Calculated properties

Within DFT-PBEsol, orthorhombic Al$_{3}$NiRh$_{2}$Ti$_{2}$Hf in Amm2, #38 is found to have a lowest zone-center optical phonon frequency (negative if imaginary) of 114.0 cm^-1.